Calculated properties

Cs2LuScSe4 (No. 166)
functional: SevenNet-0 (machine-learned potential)
bulk modulus: 36 GPa